DFT results

Within PBEsol, CsLi2BiBr6 (R-3) is found to have an E_f of -1.43 eV per atom.

Ag4Zn2InGa (Cmmm) was studied in OFR2, where its E_f equals 0.02 eV per atom.

Within PBEsol, Zr2CO (Pmma) is found to have an E_f of -1.81 eV per atom.

ScZrRuCu (P4mm) was studied in vdW-DF3-opt2, where its E_f equals -0.45 eV per atom.

TiHf3Mo2C3 (P3m1) was studied in HSE06 (remark: doubtful: it includes the strain energy of another functional's geometry), where its E_f equals -0.52 eV per atom.

Within HSE06, Al4BP5 (R3m) (remark: doubtful: it includes the strain energy of another functional's geometry) is found to have an E_f of -0.50 eV per atom.

Within optB88-vdW, Cd5SnS5Te (P3m1) is found to have an E_f of -0.54 eV per atom.

Within HSE06, AlInGa4P4Sb2 (C2) is found to have an E_f of -0.35 eV per atom.

Within RPA@r2SCAN, MgGeO3 (P21/m) is found to have an E_f of -2.39 eV per atom. When MgGeO3 (phase not stated) is measured, the formation enthalpy is -1208.3 kJ/mol, or -2.5046 eV/atom (298 K).

Sr2MgSe3 (Immm) was studied in r2SCAN, where its E_f equals -1.99 eV per atom.

Within r2SCAN+D3(BJ), B3 BeS is found to have an E_f of -1.27 eV per atom. As measured, BeS (F-43m) has a formation enthalpy of -56.1 kcal/mol (sphalerite, powder).

Cu3Ni3Sn2 (Fmmm) was studied in HSE06, where its E_f equals -0.09 eV per atom.